Relaxed structures from a DFT study of these cases:
- interstitial Cl in Ti5Si3 (P63/mcm)
- off-center Cl on Ti's site in Ti5Si3 (P63/mcm)
- interstitial Cl next to a vacancy of Ti in Ti5Si3 (P63/mcm)
- Cl on Si's site in Ti5Si3 (P63/mcm)
- Cl on Si's site near Si on Ti's site in Ti5Si3 (P63/mcm)

They can include metastable forms and reference structures, such as a clean host or a free molecule. Learned potentials proposed many of the starting structures, and made any amorphous part.

A periodic cell (ClSi72Ti120), relaxed in r2SCAN:
193
Lattice="14.8872 0 0 -7.4436 12.8927 0 0 0 15.3462" pbc="T T T"
Cl 0 0 0
Ti 3.707 2.14 0
Ti 11.18 2.14 0
Ti 0 4.28 0
Ti 7.444 4.298 0
Ti 0 8.595 0
Ti 7.444 8.612 0
Ti -3.737 10.753 0
Ti 3.737 10.753 0
Si 2.972 0 1.326
Ti 5.612 0 1.285
Si 10.325 0 1.269
Ti 8.366 1.619 1.283
Si 5.982 2.529 1.272
Si -1.486 2.574 1.326
Si 9.706 3.916 1.272
Si 2.281 3.951 1.269
Ti 4.663 4.838 1.283
Ti -2.806 4.861 1.285
Si -0.8 6.445 1.272
Si 6.643 6.448 1.272
Ti 9.302 6.436 1.283
Ti 1.858 6.457 1.283
Ti 4.637 8.032 1.285
Ti -2.781 8.055 1.283
Si -5.162 8.941 1.269
Si 2.262 8.977 1.272
Si 5.958 10.319 1.326
Si -1.462 10.363 1.272
Ti 0.923 11.273 1.283
Ti 12.926 0 1.361
Ti 0.981 1.699 1.361
Ti -6.463 11.194 1.361
Ti 11.146 2.139 2.564
Ti 3.723 2.171 2.564
Ti 0.019 4.31 2.564
Ti 7.444 4.298 2.558
Ti 0 8.595 2.558
Ti 7.462 8.583 2.564
Ti -3.721 10.722 2.564
Ti 3.702 10.754 2.564
Ti 1.86 0 3.848
Si 4.52 0 3.817
Ti 9.289 0 3.842
Ti -0.93 1.611 3.848
Ti 6.507 1.614 3.837
Si 8.895 2.526 3.845
Si -2.26 3.915 3.817
Si 5.184 3.927 3.845
Ti 2.799 4.848 3.842
Ti 10.236 4.828 3.837
Ti -1.855 6.442 3.837
Si 8.252 6.44 3.845
Si 0.809 6.453 3.845
Ti 5.588 6.45 3.837
Ti -4.645 8.045 3.842
Ti 2.792 8.065 3.837
Si -2.26 8.966 3.845
Si 5.183 8.978 3.817
Si 1.451 10.367 3.845
Ti -0.937 11.278 3.837
Ti 6.514 11.282 3.848
Si 11.961 0 3.868
Si 1.463 2.535 3.868
Si -5.98 10.358 3.868
Ti 3.728 2.146 5.12
Ti 11.164 2.156 5.12
Ti -0.005 4.302 5.12
Ti 7.444 4.298 5.118
Ti 0 8.595 5.118
Ti 7.438 8.591 5.12
Ti -3.715 10.746 5.12
Ti 3.721 10.737 5.12
Si 2.919 0 6.402
Ti 5.585 0 6.39
Si 10.361 0 6.394
Ti 13.026 0 6.396
Ti 0.931 1.612 6.396
Ti 8.375 1.612 6.396
Si -1.459 2.528 6.402
Si 5.987 2.527 6.396
Si 2.263 3.92 6.394
Si 9.706 3.922 6.396
Ti -2.792 4.836 6.39
Ti 4.653 4.834 6.396
Si -0.805 6.448 6.396
Ti 1.86 6.446 6.396
Si 6.638 6.445 6.396
Ti 9.304 6.446 6.396
Ti -2.791 8.059 6.396
Ti 4.651 8.056 6.39
Si -5.181 8.973 6.394
Si 2.262 8.971 6.396
Si -1.457 10.366 6.396
Si 5.984 10.365 6.402
Ti -6.513 11.281 6.396
Ti 0.931 11.28 6.396
Ti 3.724 2.15 7.673
Ti 11.163 2.15 7.673
Ti 0 4.3 7.673
Ti 7.444 4.298 7.673
Ti 0 8.595 7.673
Ti 7.444 8.593 7.673
Ti -3.72 10.743 7.673
Ti 3.72 10.743 7.673
Si 11.968 0 8.944
Ti 6.513 1.612 8.95
Si 1.459 2.528 8.944
Ti 10.235 4.834 8.95
Ti -1.86 6.446 8.95
Ti 5.584 6.446 8.95
Ti 2.791 8.059 8.95
Si -5.984 10.365 8.944
Ti -0.931 11.28 8.95
Ti 1.861 0 8.95
Si 4.526 0 8.952
Ti 9.303 0 8.957
Ti -0.931 1.612 8.95
Si 8.9 2.527 8.95
Si -2.263 3.92 8.952
Si 5.181 3.922 8.95
Ti 2.792 4.836 8.957
Si 0.805 6.448 8.95
Si 8.249 6.445 8.95
Ti -4.651 8.056 8.957
Si -2.262 8.971 8.95
Si 5.181 8.973 8.952
Si 1.457 10.366 8.95
Ti 6.513 11.281 8.95
Ti 11.159 2.146 10.226
Ti 3.723 2.156 10.226
Ti 0.005 4.302 10.226
Ti 7.444 4.298 10.228
Ti 0 8.595 10.228
Ti 7.449 8.591 10.226
Ti -3.721 10.737 10.226
Ti 3.715 10.746 10.226
Si 2.927 0 11.478
Ti 5.598 0 11.504
Si 10.367 0 11.53
Ti 13.028 0 11.499
Ti 0.93 1.611 11.499
Ti 8.38 1.614 11.509
Si -1.463 2.535 11.478
Si 5.992 2.526 11.502
Si 2.26 3.915 11.53
Si 9.704 3.927 11.502
Ti -2.799 4.848 11.504
Ti 4.652 4.828 11.509
Ti 1.855 6.442 11.509
Si 6.635 6.44 11.502
Si -0.809 6.453 11.502
Ti 9.299 6.45 11.509
Ti 4.645 8.045 11.504
Ti -2.792 8.065 11.509
Si -5.183 8.978 11.53
Si 2.26 8.966 11.502
Si -1.451 10.367 11.502
Si 5.98 10.358 11.478
Ti -6.514 11.282 11.499
Ti 0.937 11.278 11.509
Ti 3.742 2.139 12.782
Ti 11.164 2.171 12.782
Ti -0.019 4.31 12.782
Ti 7.444 4.298 12.789
Ti 0 8.595 12.789
Ti 7.425 8.583 12.782
Ti 3.721 10.722 12.782
Ti -3.702 10.754 12.782
Ti 1.961 0 13.985
Si 11.915 0 14.02
Ti -0.981 1.699 13.985
Si 1.486 2.574 14.02
Si -5.958 10.319 14.02
Ti 6.463 11.194 13.985
Si 4.563 0 14.077
Ti 9.275 0 14.062
Ti 6.521 1.619 14.063
Si 8.906 2.529 14.074
Si 5.181 3.916 14.074
Si -2.281 3.951 14.077
Ti 10.224 4.838 14.063
Ti 2.806 4.861 14.062
Si 0.8 6.445 14.074
Ti 5.586 6.436 14.063
Si 8.244 6.448 14.074
Ti -1.858 6.457 14.063
Ti -4.637 8.032 14.062
Ti 2.781 8.055 14.063
Si 5.162 8.941 14.077
Si -2.262 8.977 14.074
Si 1.462 10.363 14.074
Ti -0.923 11.273 14.063

A periodic cell (ClSi72Ti119), relaxed in r2SCAN:
192
Lattice="14.8872 0 0 -7.4436 12.8927 0 0 0 15.3462" pbc="T T T"
Ti 11.17 2.147 0.001
Ti 3.71 10.735 0.002
Ti -0.012 4.312 0.201
Si 2.401 3.797 1.049
Si -0.927 6.544 1.203
Ti 13.018 0 1.282
Ti 0.927 1.54 1.293
Ti 8.377 1.608 1.28
Si 5.994 2.522 1.299
Si 13.416 2.53 1.335
Si 9.698 3.915 1.275
Ti 4.666 4.838 1.275
Ti 12.051 4.859 1.256
Si 6.635 6.447 1.267
Ti 9.302 6.446 1.282
Ti 1.83 6.461 1.318
Ti -2.837 8.113 1.271
Ti 4.648 8.059 1.282
Si 2.256 8.973 1.308
Si 9.681 8.981 1.275
Si -1.459 10.376 1.29
Si 5.982 10.368 1.273
Ti 0.928 11.287 1.262
Ti 8.367 11.285 1.281
Si -4.517 12.874 1.292
Ti -1.85 12.89 1.266
Si 2.917 12.89 1.279
Ti 3.694 2.147 2.546
Ti 11.157 2.144 2.558
Ti 7.444 4.304 2.555
Cl 0.666 4.682 2.558
Ti -0.016 8.572 2.569
Ti 7.428 8.586 2.558
Ti -3.732 10.738 2.558
Ti 3.728 10.741 2.56
Ti 9.303 0.004 3.836
Si 8.899 2.527 3.836
Si 5.176 3.913 3.808
Si 12.621 3.907 3.78
Ti 2.789 4.801 3.797
Ti 10.231 4.827 3.834
Ti 5.581 6.442 3.834
Si 8.248 6.443 3.842
Ti -1.925 6.479 3.822
Ti 2.801 8.068 3.84
Ti 10.235 8.05 3.834
Si -2.275 8.99 3.823
Si 5.179 8.969 3.848
Si 8.897 10.34 3.84
Si 1.459 10.376 3.816
Ti -0.927 11.292 3.849
Ti 6.512 11.279 3.834
Ti -5.558 12.826 3.844
Si -2.908 12.888 3.825
Si 4.518 12.888 3.84
Ti 6.517 1.607 3.854
Ti 13.955 1.561 3.859
Si 1.482 2.371 3.913
Si 0.767 6.627 4.067
Ti 0.006 4.28 4.914
Ti 3.751 2.137 5.121
Ti 11.166 2.154 5.114
Ti 7.43 4.292 5.114
Ti 7.439 8.588 5.121
Ti -3.717 10.742 5.122
Ti 3.713 10.742 5.119
Ti -0.031 8.708 5.157
Si 2.243 3.909 6.332
Si -0.78 6.445 6.314
Ti 5.581 0.01 6.399
Si 10.363 0.005 6.394
Ti 13.028 0.007 6.395
Ti 0.929 1.595 6.42
Ti 8.376 1.616 6.398
Si -1.444 2.542 6.37
Si 5.988 2.528 6.415
Si 9.71 3.925 6.391
Ti -2.781 4.839 6.37
Ti 4.641 4.829 6.376
Ti 1.875 6.447 6.423
Si 6.631 6.442 6.394
Ti 9.301 6.447 6.392
Ti -2.783 8.057 6.39
Ti 4.652 8.063 6.4
Si -5.179 8.969 6.392
Si 2.263 8.984 6.422
Si -1.473 10.391 6.443
Si 5.983 10.369 6.393
Ti 0.924 11.298 6.4
Ti 8.374 11.273 6.395
Si -4.526 12.884 6.411
Ti 0.011 4.314 7.627
Ti 3.707 2.157 7.671
Ti 11.177 2.157 7.668
Ti 7.451 4.3 7.672
Ti -0.003 8.587 7.689
Ti 7.441 8.593 7.675
Ti -3.734 10.744 7.683
Ti 3.724 10.753 7.679
Si -2.248 3.931 8.932
Si 5.182 3.92 8.937
Ti 2.791 4.831 8.935
Ti 10.245 4.84 8.949
Ti -1.848 6.449 8.929
Si -2.264 8.975 8.95
Ti 1.854 0.002 8.961
Si 4.522 0.005 8.951
Ti 9.311 0.003 8.953
Si 11.975 0.006 8.955
Ti -0.931 1.623 8.952
Ti 6.518 1.613 8.953
Si 1.45 2.535 8.955
Si 8.912 2.53 8.954
Si 0.81 6.438 8.958
Ti 5.583 6.448 8.95
Si 8.25 6.446 8.954
Ti -4.653 8.058 8.951
Ti 2.792 8.058 8.97
Si 5.178 8.975 8.955
Si 1.46 10.369 8.952
Si 8.898 10.365 8.958
Ti -0.931 11.286 8.966
Ti 6.513 11.282 8.951
Ti 3.719 2.153 10.228
Ti 11.184 2.159 10.231
Ti 0.001 4.298 10.231
Ti 7.445 4.297 10.227
Ti 0.003 8.591 10.234
Ti 7.441 8.593 10.231
Ti -3.723 10.743 10.231
Ti 3.722 10.746 10.234
Si 10.369 0.007 11.507
Ti 13.036 0.005 11.512
Ti 0.939 1.621 11.532
Ti 8.38 1.616 11.509
Si -1.441 2.534 11.53
Si 5.987 2.526 11.51
Si 2.258 3.928 11.503
Si 9.715 3.921 11.506
Ti -2.782 4.828 11.51
Ti 4.653 4.835 11.492
Si -0.801 6.434 11.506
Ti 1.858 6.447 11.526
Si 6.64 6.444 11.507
Ti 9.305 6.446 11.51
Ti -2.793 8.051 11.501
Ti 4.654 8.058 11.511
Si 2.264 8.974 11.525
Si 9.704 8.969 11.504
Si -1.457 10.36 11.511
Si 5.986 10.368 11.508
Ti -6.513 11.28 11.511
Ti 0.934 11.284 11.509
Si -4.525 12.891 11.512
Ti -1.857 12.889 11.496
Ti 3.714 2.15 12.772
Ti 11.178 2.155 12.793
Ti 0.019 4.299 12.834
Ti 7.452 4.295 12.783
Ti -0.001 8.578 12.791
Ti 7.44 8.594 12.786
Ti -3.727 10.733 12.779
Ti 3.728 10.749 12.79
Si 5.19 3.914 14.039
Ti 2.799 4.847 14.038
Ti -1.876 6.453 14.042
Si 1.462 10.368 14.046
Si -2.903 12.868 14.018
Ti 1.864 0.008 14.072
Ti 9.309 -0.001 14.064
Si 11.976 0.001 14.07
Ti -0.921 1.618 14.092
Ti 6.524 1.597 14.062
Si 1.47 2.548 14.148
Si 8.908 2.526 14.068
Si -2.243 3.925 14.092
Ti 10.242 4.832 14.067
Si 0.785 6.434 14.129
Ti 5.587 6.444 14.062
Si 8.249 6.443 14.069
Ti 2.78 8.051 14.086
Ti 10.228 8.062 14.067
Si -2.271 8.977 14.051
Si 5.173 8.968 14.068
Si -5.988 10.369 14.069
Ti -0.923 11.275 14.062
Ti 6.512 11.278 14.07
Ti 3.804 2.065 15.305
Ti 7.438 4.291 15.342
Ti 0.004 8.626 15.341
Ti 7.435 8.595 15.34
Ti -3.721 10.749 15.34

A periodic cell (ClSi72Ti119), relaxed in r2SCAN:
192
Lattice="14.8872 0 0 -7.4436 12.8927 0 0 0 15.3462" pbc="T T T"
Ti 7.435 4.293 0.002
Ti -0.008 8.6 0.002
Si 2.921 0 1.148
Ti 0.912 1.602 1.234
Si 13.417 2.536 1.239
Si 5.973 10.356 1.239
Ti 8.356 11.29 1.234
Ti 5.578 0 1.308
Si 10.362 0 1.3
Ti 13.022 0 1.258
Ti 8.375 1.615 1.28
Si 5.982 2.522 1.295
Si 2.259 3.91 1.305
Si 9.701 3.928 1.27
Ti 4.648 4.832 1.275
Ti 12.086 4.848 1.272
Si -0.81 6.45 1.276
Ti 1.854 6.439 1.281
Si 6.634 6.443 1.276
Ti 9.297 6.454 1.281
Ti 4.642 8.044 1.272
Ti -2.796 8.061 1.275
Si -5.184 8.983 1.305
Si 2.257 8.965 1.27
Si -1.462 10.371 1.295
Ti 0.931 11.278 1.28
Ti 3.711 2.077 2.548
Ti 11.163 2.173 2.55
Ti 3.72 10.72 2.55
Ti -3.732 10.816 2.548
Ti -0.012 4.293 2.553
Ti 7.443 4.299 2.56
Ti 0 8.594 2.56
Ti 7.432 8.6 2.553
Ti 13.899 1.698 3.745
Ti 6.455 11.194 3.745
Ti 9.277 0 3.833
Si 11.914 0 3.784
Ti 6.534 1.614 3.841
Si 1.503 2.547 3.794
Si 8.91 2.531 3.844
Si 5.168 3.89 3.834
Si -2.276 3.954 3.846
Ti 10.226 4.842 3.831
Ti 2.801 4.862 3.835
Si 0.796 6.444 3.841
Ti 5.577 6.423 3.833
Si 8.24 6.449 3.841
Ti -1.866 6.47 3.833
Ti 10.245 8.031 3.835
Ti 2.782 8.05 3.831
Si 5.168 8.938 3.846
Si -2.275 9.003 3.834
Si -5.941 10.346 3.794
Si 1.466 10.362 3.844
Ti -0.91 11.279 3.841
Si 4.597 0 3.865
Cl 0.105 0 5.026
Ti 3.704 2.104 5.14
Ti 11.185 2.143 5.11
Ti 0.013 4.274 5.112
Ti 7.441 4.297 5.113
Ti -0.003 8.596 5.113
Ti 7.457 8.619 5.112
Ti -3.739 10.789 5.14
Ti 3.741 10.75 5.11
Ti 5.61 0 6.387
Si 10.35 0 6.385
Ti 12.987 0 6.421
Ti 8.374 1.616 6.397
Si 5.985 2.525 6.388
Si -1.478 2.567 6.427
Si 2.281 3.945 6.39
Si 9.707 3.917 6.384
Ti 4.663 4.838 6.4
Ti -2.801 4.856 6.399
Si -0.798 6.444 6.384
Si 6.645 6.449 6.384
Ti 9.302 6.439 6.395
Ti 1.859 6.453 6.395
Ti 4.643 8.037 6.399
Ti -2.781 8.055 6.4
Si -5.162 8.948 6.39
Si 2.263 8.976 6.384
Si 5.966 10.325 6.427
Si -1.458 10.368 6.388
Ti 0.931 11.277 6.397
Ti 0.971 1.675 6.497
Ti -6.472 11.217 6.497
Si 2.983 0 6.563
Ti 11.154 2.144 7.674
Ti 3.732 2.191 7.695
Ti 0.018 4.305 7.678
Ti 7.444 4.297 7.671
Ti 0 8.596 7.671
Ti 7.462 8.588 7.678
Ti -3.712 10.702 7.695
Ti 3.711 10.748 7.674
Si 4.51 0 8.913
Si -2.257 3.914 8.937
Ti -1.851 6.441 8.95
Ti 5.592 6.452 8.95
Si 5.187 8.978 8.937
Ti 1.861 0 9.011
Ti 9.301 0 8.953
Si 11.971 0 8.953
Ti -0.922 1.612 8.953
Ti 6.51 1.61 8.96
Si 1.469 2.537 8.989
Si 8.899 2.525 8.956
Si 5.19 3.931 8.969
Ti 10.238 4.828 8.95
Ti 2.804 4.852 8.96
Si 8.255 6.441 8.955
Si 0.811 6.452 8.955
Ti -4.64 8.04 8.96
Ti 2.795 8.064 8.95
Si -2.253 8.962 8.969
Si -5.975 10.356 8.989
Si 1.456 10.368 8.956
Ti -0.933 11.283 8.96
Ti 6.521 11.28 8.953
Ti 3.735 2.145 10.243
Ti 11.168 2.15 10.23
Ti -0.001 4.306 10.235
Ti 7.449 4.298 10.233
Ti 0.005 8.595 10.233
Ti 7.443 8.587 10.235
Ti -3.709 10.747 10.243
Ti 3.725 10.743 10.23
Si 2.922 0 11.519
Ti 5.591 0 11.514
Si 10.364 0 11.511
Ti 13.03 0 11.502
Ti 0.934 1.614 11.512
Ti 8.377 1.612 11.51
Si -1.458 2.529 11.51
Si 5.991 2.526 11.515
Si 2.266 3.922 11.511
Si 9.709 3.92 11.508
Ti -2.79 4.836 11.505
Ti 4.656 4.836 11.513
Si -0.803 6.448 11.512
Ti 1.862 6.448 11.512
Si 6.64 6.444 11.512
Ti 9.306 6.445 11.512
Ti -2.788 8.057 11.513
Ti 4.654 8.056 11.505
Si -5.178 8.971 11.511
Si 2.265 8.972 11.508
Si -1.453 10.366 11.515
Si 5.986 10.364 11.51
Ti -6.509 11.279 11.512
Ti 0.934 11.281 11.51
Ti 3.727 2.147 12.788
Ti 11.164 2.152 12.785
Ti 0 4.301 12.788
Ti 7.447 4.298 12.79
Ti 0.004 8.594 12.79
Ti 7.444 8.592 12.788
Ti -3.717 10.745 12.788
Ti 3.72 10.741 12.785
Ti 1.853 0 14.02
Si 4.506 0 14.104
Ti 9.301 0 14.07
Si 11.966 0 14.052
Ti 6.507 1.607 14.068
Ti 13.955 1.611 14.059
Si 1.459 2.529 14.056
Si 8.897 2.525 14.066
Si -2.263 3.919 14.069
Si 5.182 3.925 14.058
Ti 2.794 4.841 14.073
Ti 10.233 4.832 14.064
Ti -1.86 6.445 14.068
Si 0.805 6.449 14.069
Ti 5.584 6.448 14.068
Si 8.249 6.443 14.069
Ti -4.649 8.052 14.073
Ti 2.79 8.06 14.064
Si -2.261 8.968 14.058
Si 5.181 8.973 14.069
Si -5.985 10.364 14.056
Si 1.453 10.368 14.066
Ti -0.936 11.285 14.068
Ti 6.511 11.282 14.059
Ti 11.154 2.146 15.338
Ti 3.725 2.179 15.339
Ti 0.006 4.301 15.343
Ti 7.45 8.592 15.343
Ti -3.719 10.714 15.339
Ti 3.711 10.747 15.338

A periodic cell (ClSi71Ti120), relaxed in r2SCAN:
192
Lattice="14.8872 0 0 -7.4436 12.8927 0 0 0 15.3462" pbc="T T T"
Ti 11.164 2.149 0
Ti 3.728 2.157 0.01
Ti 0.004 4.297 0.003
Ti 7.442 4.295 0.002
Ti -0.002 8.598 0.002
Ti 7.447 8.596 0.003
Ti -3.716 10.736 0.01
Ti 3.72 10.744 0
Si 2.882 0 1.197
Ti 5.572 0 1.209
Si 10.36 0 1.28
Ti 13.026 0 1.28
Ti 0.925 1.62 1.289
Ti 8.377 1.614 1.285
Si -1.461 2.528 1.276
Si 5.989 2.526 1.294
Si 2.266 3.915 1.296
Si 9.708 3.922 1.28
Ti -2.791 4.836 1.279
Ti 4.652 4.829 1.285
Si -0.804 6.448 1.279
Ti 1.863 6.444 1.281
Si 6.64 6.445 1.279
Ti 9.306 6.449 1.281
Ti -2.791 8.064 1.285
Ti 4.653 8.057 1.279
Si -5.177 8.978 1.296
Si 2.264 8.971 1.28
Si -1.455 10.367 1.294
Si 5.983 10.365 1.276
Ti 0.934 11.278 1.285
Ti 8.369 11.273 1.289
Ti 3.725 2.111 2.557
Ti 11.167 2.149 2.557
Ti -0.002 4.299 2.558
Ti 7.446 4.296 2.56
Ti 0.003 8.597 2.56
Ti 7.441 8.593 2.558
Ti 3.723 10.743 2.557
Ti -3.718 10.782 2.557
Ti 1.799 0 3.837
Cl 4.655 0 3.837
Ti 9.313 0 3.837
Si 11.976 0 3.837
Ti -0.927 1.618 3.837
Ti 6.542 1.643 3.837
Si 1.465 2.537 3.837
Si 8.913 2.532 3.837
Si -2.265 3.926 3.837
Si 5.179 3.901 3.837
Ti 2.798 4.834 3.837
Ti 10.235 4.837 3.837
Si 0.805 6.445 3.837
Ti 5.581 6.435 3.837
Si 8.249 6.447 3.837
Ti -1.862 6.457 3.837
Ti -4.645 8.058 3.837
Ti 2.791 8.056 3.837
Si -2.265 8.992 3.837
Si 5.179 8.967 3.837
Si -5.978 10.355 3.837
Si 1.47 10.361 3.837
Ti -0.902 11.249 3.837
Ti 6.517 11.275 3.837
Ti 3.725 2.111 5.116
Ti 11.167 2.149 5.116
Ti -0.002 4.299 5.115
Ti 7.446 4.296 5.113
Ti 0.003 8.597 5.113
Ti 7.441 8.593 5.115
Ti 3.723 10.743 5.116
Ti -3.718 10.782 5.116
Si 10.36 0 6.393
Ti 13.026 0 6.393
Ti 0.925 1.62 6.384
Ti 8.377 1.614 6.388
Si -1.461 2.528 6.397
Si 5.989 2.526 6.379
Si 2.266 3.915 6.377
Si 9.708 3.922 6.393
Ti -2.791 4.836 6.394
Ti 4.652 4.829 6.389
Si -0.804 6.448 6.394
Ti 1.863 6.444 6.392
Si 6.64 6.445 6.394
Ti 9.306 6.449 6.392
Ti -2.791 8.064 6.389
Ti 4.653 8.057 6.394
Si -5.177 8.978 6.377
Si 2.264 8.971 6.393
Si -1.455 10.367 6.379
Si 5.983 10.365 6.397
Ti 0.934 11.278 6.388
Ti 8.369 11.273 6.384
Si 2.882 0 6.476
Ti 5.572 0 6.464
Ti 11.164 2.149 7.673
Ti 3.728 2.157 7.663
Ti 0.004 4.297 7.67
Ti 7.442 4.295 7.671
Ti -0.002 8.598 7.671
Ti 7.447 8.596 7.67
Ti -3.716 10.736 7.663
Ti 3.72 10.744 7.673
Ti 6.507 1.609 8.944
Ti 2.791 4.834 8.946
Si 0.805 6.447 8.949
Si 8.249 6.446 8.949
Ti -4.652 8.059 8.946
Ti -0.937 11.284 8.944
Ti 1.851 0 8.968
Si 4.513 0 8.956
Ti 9.306 0 8.952
Si 11.971 0 8.951
Ti -0.931 1.614 8.951
Si 1.459 2.528 8.951
Si 8.899 2.525 8.951
Si -2.263 3.92 8.95
Si 5.18 3.922 8.954
Ti 10.234 4.832 8.952
Ti -1.859 6.446 8.951
Ti 5.584 6.447 8.951
Ti 2.79 8.061 8.952
Si -2.263 8.971 8.954
Si 5.181 8.972 8.95
Si -5.985 10.364 8.951
Si 1.456 10.368 8.951
Ti 6.512 11.279 8.951
Ti 11.165 2.149 10.23
Ti 3.719 2.15 10.231
Ti 0 4.299 10.229
Ti 7.443 4.298 10.231
Ti 0 8.595 10.231
Ti 7.444 8.594 10.229
Ti -3.724 10.742 10.231
Ti 3.721 10.744 10.23
Si 2.915 0 11.51
Ti 5.581 0 11.51
Si 10.359 0 11.51
Ti 13.026 0 11.51
Ti 0.931 1.613 11.51
Ti 8.372 1.612 11.51
Si -1.459 2.527 11.51
Si 5.983 2.527 11.51
Si 2.262 3.922 11.51
Si 9.706 3.919 11.51
Ti -2.792 4.833 11.51
Ti 4.652 4.834 11.51
Si -0.806 6.446 11.51
Ti 1.859 6.447 11.51
Si 6.638 6.447 11.51
Ti 9.303 6.445 11.51
Ti -2.792 8.059 11.51
Ti 4.652 8.06 11.51
Si 2.262 8.973 11.51
Si 9.706 8.971 11.51
Si -1.46 10.365 11.51
Si 5.985 10.366 11.51
Ti -6.513 11.279 11.51
Ti 0.929 11.281 11.51
Ti 11.165 2.149 12.789
Ti 3.719 2.15 12.788
Ti 0 4.299 12.79
Ti 7.443 4.298 12.789
Ti 0 8.595 12.789
Ti 7.444 8.594 12.79
Ti -3.724 10.742 12.788
Ti 3.721 10.744 12.789
Ti 1.851 0 14.051
Si 4.513 0 14.063
Ti 9.306 0 14.067
Si 11.971 0 14.068
Ti -0.931 1.614 14.068
Ti 6.507 1.609 14.075
Si 1.459 2.528 14.069
Si 8.899 2.525 14.068
Si -2.263 3.92 14.069
Si 5.18 3.922 14.065
Ti 2.791 4.834 14.074
Ti 10.234 4.832 14.067
Ti -1.859 6.446 14.068
Si 0.805 6.447 14.07
Ti 5.584 6.447 14.068
Si 8.249 6.446 14.07
Ti -4.652 8.059 14.074
Ti 2.79 8.061 14.067
Si -2.263 8.971 14.065
Si 5.181 8.972 14.069
Si -5.985 10.364 14.069
Si 1.456 10.368 14.068
Ti -0.937 11.284 14.075
Ti 6.512 11.279 14.068
